* the reaction N2H4* → 2 NH2* on Mo(110) precovered with 8.9 Cl per nm², 1.12 nm² cell: rev-vdW-DF2 (remark: this method missed its lab check on clean surfaces' barriers; the layer rearranges into a higher form than its reference, and a lower one may exist; any barrier to entering the layer is left out) energy of the transition state relative to the gas-phase reactant 0.28 eV
* reaction Ru(cymene)(chd)* → Ru(cyclo[C(C(CH3)2)CHCHC(CH3)CHCH])(chd)* + H* on Ru(0001) precovered with 5.7 NH per nm², 1.59 nm² cell, chd: 1,3-cyclohexadiene, cymene: p-cymene: RPBE//rev-vdW-DF2 (remark: the barrier may be too high, as the path starts above the reactants' lowest state; any barrier to entering the layer is left out) energy of the transition state relative to the gas-phase reactant 2.90 eV
* formation of 2 O* from surface-bound O2 on the (111) facet of Ir with PF3 already adsorbed at an areal density of 2.9 nm⁻², 1.03 nm² cell: optB88-vdW//rev-vdW-DF2 (remark: the same calculation in rev-vdW-DF2 missed its lab check on clean surfaces' barriers; any barrier to entering the layer is left out) energy of the transition state relative to the gas-phase reactant -1.48 eV
* SiI3OCH(CH3)2* dissociation into SiI2OCH(CH3)2* and I* on the Si-terminated C49-TiSi2(021) surface (a < c < b): RPBE//rev-vdW-DF2 energy of the transition state relative to the gas-phase reactant 0.52 eV
* reaction AlH3(N(CH3)3)* → AlH2(N(CH3)3)* + H* on Al-terminated θ-CuAl2(001) precovered with 2.2 dmap per nm², 1.83 nm² cell, dmap: 1-dimethylamino-2-propoxide: r2SCAN+rVV10//rev-vdW-DF2 (remark: the same calculation in rev-vdW-DF2 missed its lab check on clean surfaces' barriers; the saddle has no imaginary mode on a rigid slab; the surface itself rearranges) energy of the transition state relative to the gas-phase reactant -0.55 eV
* elementary step O2* → 2O* on Rh(111) with a Cl precoverage of 4.0 × 10¹⁴ atoms/cm², 1.01 nm² cell: rev-vdW-DF2 (remark: this method missed its lab check on clean surfaces' barriers; any barrier to entering the layer is left out) energy of the transition state relative to the gas-phase reactant -1.36 eV